Crystal  Case  Method  Remark  Result
Ga DB (As_2O back-bonded) near Al₂O₃/In₀.₅Ga₀.₅As(001) with cation termination  0.5 Å into the In0.5Ga0.5As from interface 2, the lower cation-terminated (001) face of In0.5Ga0.5As against Al2O3, total charge 0, reaction: Ga-Cl + H2O → Ga-OH + HCl  RPBE  one path at one site in one model; not checked against measurements  ΔE_IS relative to a lone neutral passivated DB and H₂O gas 1.11 eV; ΔE_TS relative to a lone neutral passivated DB and H₂O gas 2.87 eV; energy of the final configuration relative to an isolated uncharged passivated centre and one H₂O molecule in vacuum 2.84 eV
Si dangling bond back-bonded to two O atoms and one Si atom near the SiO₂/Si₀.₇₅Ge₀.₂₅(110) interface (Si₀.₇₅Ge₀.₂₅ strained to Si)  1.4 Å into the amorphous SiO2 from interface 1, total charge 0, reaction: Si-F + H2O → Si-OH + HF  HISS  one path at one site in one model; an end point may not be fully relaxed; the path dips below its start; the reactants have a lower arrangement; not checked against measurements  ΔE_IS relative to a lone neutral passivated DB and H₂O gas 0.77 eV